Calculated properties

a Mg4TeSe3(230) slab (space group Pmn2_1) was studied in r2SCAN, where its surface energy equals 0.46 J/m².
Within r2SCAN, a Ti4Al2ON(10-11) slab (space group P-3m1) is found to have a surface energy of 1.78 J/m².
The (113) surface of Cu2CdSiTe2S2 (space group Fmm2) was studied in r²SCAN+rVV10, where its surface energy equals 0.50 J/m².
Within r²SCAN+rVV10, a BiAsTeSe2(01-18) slab (space group R3m) is found to have a surface energy of 0.36 J/m².